Crystal	Symmetry	Case	Method	Remark	Result	observed
tetragonal Sc₁₂InAl₃	P4/mmm	-	HSE06	-	density of states within about 0.4 eV of the Fermi level 1.103 states/eV per atom	-
BaCu4P2	C2/m	-	PET-OMat-S (machine-learned potential)	-	shear modulus (Hill average) 32.45 GPa; Young's modulus (Hill average) 84.16 GPa; Poisson's ratio (Hill average) 0.297; longitudinal speed of sound in a polycrystal 4.280 km/s; transverse speed of sound in a polycrystal 2.301 km/s; elastic Debye temperature 294.3 K	-
tetragonal SnCdHg₂S₄	I-4	-	SCAN	doubtful: it includes the strain energy of another functional's geometry	energy of mixing from SnHg3S4 and SnCd3S4 in the I-42m structure 1.766 meV/atom	-
orthorhombic SrCuCo₂F₈(010) surface	Cmmm	3.6 Å slab	HSE06	-	electron affinity 5.4 eV	-
L12 TiAl₃	Pm-3m	-	PET-OMat-S (machine-learned potential)	-	volume 16 Å³/atom	-
tetragonal Mn₃Au₄(110) surface	I4/mmm	9.3 Å slab	r2SCAN	not the ground state	surface energy 1.0 J/m2	-
hexagonal CrSi₂(0001) surface	-	12.6 Å slab	r2SCAN	-	work function 4.2 eV	CrSi2 (P6222): work function = 3.78 eV
monoclinic Ag₂HgGeSe₂Te₂	C2	zinc on the silver site (Zn_Ag), site fraction 1/8	r2SCAN	-	lattice constant a 13.49 Å; lattice constant b 6.222 Å; lattice constant c 6.194 Å; mean distance from the doped site to its 4 nearest neighbours 2.579 Å; change in volume per atom 0.051 %	-
rhombohedral Sr₅Mg(10-10) surface	R32	6.0 Å slab	vdW-DF-C09	doubtful: it includes the strain energy of another functional's geometry	surface energy 0.6 J/m2	-
V3Mo8	C2/m	-	HISS	-	density of states within about 0.4 eV of the Fermi level 0.411 states/eV per atom	-
orthorhombic TiTaMo₂	Cmcm	-	WC	doubtful: it includes the strain energy of another functional's geometry	formation energy -0.1 eV/atom	-
orthorhombic WMo	Amm2	-	r2SCAN+SOC	-	density of states within about 0.2 eV of the Fermi level 0.483 states/eV per atom	-
trigonal Cd₅InHg₂Zn₄S₁₂	P3m1	dopants far apart	vdW-DF-cx	-	calculated widest gap near the Fermi level 0.469 eV; calculated gap between filled and empty levels 0.000 eV	-
monazite-type SrSeO₄	-	-	MACE-MPA-0 (machine-learned potential)	-	formation energy -1.9 eV/atom	formation enthalpy = -1156 kJ/mol (monoclinic)
hexagonal WRuB₄	P-6m2	hafnium on the tungsten site (Hf_W), site fraction 1/4	mBEEF	-	density of states within about 0.4 eV of the Fermi level 0.318 states/eV per atom	-
tetragonal MgLa₂Zn₃Al₄	P-4m2	neutral vacant aluminum site (Vac_Al) (site 3 of 3), 30-atom cell, μ_i = μ_i(pure element)	r2SCAN	-	formation energy 1.0 eV	-
tetragonal Ta₂Ru₃Co₃	P4mm	neutral vacant cobalt site (Vac_Co) (next to 6 Co, 2 Ru and 4 Ta), supercell of 32 atoms	HSE12	-	density of states within about 0.4 eV of the Fermi level 0.540 states/eV per atom	-
BaSr3Sb2O	I4mm	-	rSCAN	-	formation energy -1.8 eV/atom	-
hexagonal BaSi₂	P6/mmm	calcium on the barium site (Ca_Ba), site fraction 1/12	r2SCAN	-	density of states within about 0.4 eV of the Fermi level 0.522 states/eV per atom	-
Au3Ag2In3	C2/m	neutral Ag interstitial, 24-atom cell, from the pure elements	r2SCAN	doubtful: the cell, or its vacuum, may be too small for this result	formation energy 0.8 eV	-
monoclinic TiTa₂Nb₂(100) surface	C2/m	13.4 Å slab	HSE06	-	calculated band gap 0.0 eV	-
6R-TaS₂	-	germanium on the sulfur site (Ge_S) (site 3 of 4), site fraction 1/16	vdW-DF2	-	density of states within about 0.4 eV of the Fermi level 0.608 states/eV per atom	-
MnAl₂Ge	-	thin film exposing the (001) face, about 8 Å thick, orientation given in the ordered crystal's axes, with thallium in place of the outermost aluminum	LDA	-	calculated band gap 0.0 eV	-
orthorhombic Nb₃Ru(001) surface	Cmcm	4.5 Å slab	HSE06	-	work function 4.3 eV	-